First-principles data

DFT-HSE06 run on α-quartz GeO2 (P3121, #152), Al_Ge-F_O pair, charge +1, spin 1/2, about C1 symmetry, nucleus: O with 1 Al at 1.69 Å and 1 Ge at 1.73 Å, 2.76 Å from the atom with the most spin (remark: HSE06, which gave the structure, may spread the hole too far) finished: net p-electron spin within the atom's projector augmented-wave sphere = 0.077 electrons
DFT-HSE06 run on Al on Ga's site with added F near the interface of amorphous HfO2 on amorphous InGaZnO4, 6.4 Å into the amorphous InGaZnO4 from interface 1 (remark: one site in one model; shallow levels aren't counted) finished: stable defect charge from VBM to CBM of amorphous InGaZnO4 = -1 e
DFT-r2SCAN run on a-InGaZnO4, O atom (bonded to 1 In, 1 Ga and 2 Zn; 3.83 Å from the defect) at interstitial H (charge -1; as a hydroxyl; nearest metals Ga at 2.6 Å, Ga at 2.7 Å, In at 2.9 Å, Ga at 3.0 Å and Ga at 3.4 Å) (remark: such values missed their lab check; a learned potential made the glass; metals trap two of the electrons, and in HSE06 such forms are almost never as stable as charge +1; includes a lasting rearrangement of the glass) finished: ¹⁷O quadrupolar coupling constant C_Q = 3.77 MHz, EFG tensor asymmetry = 0.78
PBE0-D3(BJ)/SMD//B3LYP-D4 run on Ge–Ge bond scission in the Ge model cluster Ge(GeH3)(OH)F–GeH3 by F⁻(aq), explicit solvation by 3 further H2O, 1 mol dm⁻³ etchant, by an associative mechanism (remark: this method missed its lab check) finished: Gibbs free energy of the product complex relative to the separated reactants at 25 °C = 19.9 kJ/mol
DFT-HSE06 run on m-HfO2, point defect Ag_i, charge 0, spin 1/2, about C1 symmetry, nucleus: Hf with 7 O at 2.03 to 2.30 Å, 4.36 Å from the atom with the most spin (remark: this charge is never the stable one) finished: Voronoi atomic spin population ρ = 0.015 electrons, N_s↑ − N_s↓ in the atom's PAW sphere = 0.001 electrons, net p-electron spin within the atom's projector augmented-wave sphere = 0.001 electrons, d contribution to the site's PAW-sphere spin magnetisation = 0.015 electrons
DFT-r2SCAN run on lateral Mg transport along the coincidence interface of the (111) face of Cu with the Si-terminated (111) face of 3C-SiC, coincidence-site match of 13:9 surface cells, θ = 13.9°, SiC strain -1.4%, -1.4% (remark: this method missed its lab check; an idealized interface) finished: energy of Mg in the substitutional position above its ground-state configuration there = 0.00 eV, relative stability of the Mg_Cu–V_Cu pair (energy above the most stable Mg state there) = 0.78 eV
ωB97X-D3(BJ) run on the gas-phase abstraction Si(CH3)4 + Cl → Si(CH2)(CH3)3 + HCl finished: reaction entropy change ΔS at 298 K and a pressure of 1 bar = 54.5 J/(mol K), zero-point energy correction to the reaction enthalpy = -18.4 kJ/mol
HSE06 at r2SCAN's lattice run on monoclinic Ga2O3, point defect Be_Ga, Ga site with CN = 4, q = 0, Cs defect geometry finished: mean Be–O distance (defect Be to 3 O neighbours) = 1.620 Å
r2SCAN+rVV10 run on hydroxylated α-Al2O3(0001), with 15.3 bridging OH per nm², band of the bend of OH bonded to two Al (the lower in wavenumber of 2 such; 2 modes per cell) at the reacting site before the step O-H* + Ru(EtCp)2 → O-Ru(EtCp)* + EtCpH, 1.4 nm² cell (remark: not checked against measurements; less sure, as it couples to atoms that were held) finished: IR band intensity per simulation cell (electric field along the surface normal) = 2.6 km/mol
LDA on r2SCAN+rVV10 geometries run on zero-bias MIM junction of FE Hf0.5Zr0.5O2(001) (Pca2_1) with W(110) on both sides, 8 cation planes thick, ordered alloy, bcc W strained to fit the film, abrupt single-domain model, polarization counted from cubic fluorite, with Hf in place of all the outermost cations at its top interface, polarized away from the top interface (remark: not checked against measurements) finished: E_⊥ in the film (normal to the film plane, negative if opposing P) = 3.0 MV/cm
transition-state theory on r2SCAN+rVV10 with PBEsol's prefactor run on isolated Ru adatom at the B-type step of Ru(0001), triangular microfacet, with every third step-edge site occupied by Ni (remark: this method missed its lab check on barriers; the program warned about an electronic state; functionals disagree on its spin; the slab's magnetism may be an artefact; the added element's arrangement is assumed) finished: Γ_edge per path for hops along the step foot at 25 °C = 51 s⁻¹, Γ_edge per path for hops along the step foot at 100 °C = 6400 s⁻¹, Γ_edge per path for hops along the step foot at 250 °C = 1.6e+06 s⁻¹, Γ_edge per path for hops along the step foot at 400 °C = 3.3e+07 s⁻¹
DD-RSH-CAM run on ordered Mg0.25Zn0.75Se (P-43m, #215), point defect Si_Mg, alloy with ordered site occupancies finished: transition level ε(+2/0) measured from the VBM = 2.37 eV, transition level ε(+2/0) measured down from the CBM = 1.00 eV